DFT results

## KDP (KH2PO4) (space group Fdd2, orthorhombic)
r2SCAN results
remark: without LO-TO splitting
top zone-centre optical mode: 2616 cm⁻¹

## InO6RbSe2 (space group P-3m1, trigonal)
HSE06 results
remark: without LO-TO splitting
top zone-centre optical mode: 951 cm⁻¹

## Pb3Sb2Te6 (space group P2/m, monoclinic)
r²SCAN+rVV10 results
remark: without LO-TO splitting
top zone-centre optical mode: 147 cm⁻¹

## YTiNbO6 (space group P21/m)
r2SCAN results
remark: without LO-TO splitting
top zone-centre optical mode: 870 cm⁻¹